Calculated properties

[r2SCAN+U] potassium cobalt protactinium oxide (K3Co2PaO6) (space group C2/m, No. 12): Curie Weiss temperature = 24 K
[DFT-r2SCAN] Sr2AlRuO6 (space group Fm-3m): Curie Weiss temperature = -444 K